DFT results

At the r2SCAN+rVV10 level, a free-standing (111) film of 5 cation layers cut from polar orthorhombic (Pca21) HfO2 (polar axis c, with 1 NH3 taken up on each face per 45 Å² cell) (remark: not checked against measurements; sensitive to the arrangement of H; the k-mesh can miss a band edge) shows an ionisation energy (polarization's positive face) of 3.86 eV, an ionisation energy (polarization's negative face) of 5.84 eV, an electron affinity (polarization's positive face) of 1.04 eV, an electron affinity (polarization's negative face) of 3.01 eV and a calculated band gap (counting any surface states) of 2.8 eV.